Computed values

V<sub>3</sub>Co<sub>2</sub>Ru<sub>4</sub>Be<sub>3</sub> (space group P-3m1) by r²SCAN -> density 8.45 g/cm³, energy above competing phases 14 meV/atom, cohesive energy 5.36 eV/atom, states at Fermi level 0.45 per eV per atom